Simulation summary

N on O's site in θ-Al2O3 (space group C2/m) (charge 0, spin 1/2, on the O site with 3 Al at a mean 1.79 Å, about Cs symmetry, nucleus: Al with 5 O at 1.88 to 2.02 Å and 1 N at 1.91 Å, 1.91 Å from the atom with the most spin) was studied in r2SCAN on HSE06 geometries, where its ²⁷Al CQ equals -7.17 MHz and its Voronoi spin population of the atom equals -0.003 electrons.